First-principles data

| Formula | System | Method | Shortest ruthenium-ruthenium bond from adsorbate to surface [Å] | r_max(C–C), adsorbate-internal bonds [Å] | Longest intra-adsorbate Ru-C bond length [Å] |
|---|---|---|---|---|---|
| Ru(PhEt) adsorbed on Ru(10-11) | PhEt: ethylbenzene | rev-vdW-DF2 | 2.56 | 1.52 | 2.32 |